First-principles data

PBEsol run on rhombohedral nickel(II) sulfide (112̄0), 9.4 Å thin film finished: WF = 5.29 eV
r2SCAN run on hexagonal WCo (112̄0) (P6̄m2), 6.7 Å thin film (remark: doubtful) finished: WF = 4.15 eV